| compound | space group | method | remark | mixing energy relative to CdZnV₂O₇ and CdZnNb₂O₇ in the C2 structure [meV/atom] |
|---|---|---|---|---|
| triclinic CdZnNbVO₇ | P1, No. 1 | DFT-PBE | doubtful: the cell and its end members may not have kept one structure | -11.18 |